Simulation summary

Task: estimate the r2SCAN+rVV10 result for WB2S4 (P-6m2, no. 187).
Answer: mean atomic volume 16.8 Å³ per atom